First-principles data

* GaSe2 (P1), +2.4% uniaxial strain along [100]: SCAN average electron effective mass 0.24 m_e
* Ca$_3$SrTa$_2$O$_9$ (P$\bar{3}$m1, No. 164): TPSS average electron effective mass 0.64 m_e
* C$_4$H$_5$N$_3$O$_2$ (P1, No. 1), uniaxial strain ε = -2% along [010]: DFT-LDA (remark: doubtful) average electron effective mass 2.65 m_e
* Cu$_6$SnMoS$_8$ (F$\bar{4}$3m, No. 216): r2SCAN meta-GGA average electron effective mass 0.22 m_e
* HfTiSnS6 (R-3), R-3 order with 100% unlike pairs: rev-vdW-DF2 (remark: doubtful: the gap is so narrow that the bands may be inverted) average electron effective mass 0.86 m_e
* Mg$_4$SnSe$_5$ (R$\bar{3}$m, No. 166), sheared by +2.25% between the [0001] and [11$\bar{2}$0] axes: r2SCAN meta-GGA (remark: doubtful) average electron effective mass 0.29 m_e
* SrHfPb2O6 (F-43m): r2SCAN meta-GGA average electron effective mass 0.37 m_e
* C$_{10}$H$_{24}$Cu$_2$N$_4$O$_8$ (P$\bar{1}$, No. 2): rVV10 (remark: not the ground state; doubtful: two programs disagree under rVV10) average electron effective mass 5.08 m_e
* cubic Hf$_3$N$_4$ (I$\bar{4}$3d, No. 220), uniaxial strain ε = +2.4% along [111]: GLLB-SC average electron effective mass 0.46 m_e
* MgCl2, sheet, -0.5% biaxial strain in its plane: HSE06 hybrid DFT average electron effective mass 0.41 m_e
* BaSrZr$_2$O$_6$ (P4/mmm, No. 123): DFT (PBEsol) average electron effective mass 0.48 m_e
* MgLi$_2$SiS$_4$ (I$\bar{4}$2m, No. 121): r2SCAN-L average electron effective mass 0.54 m_e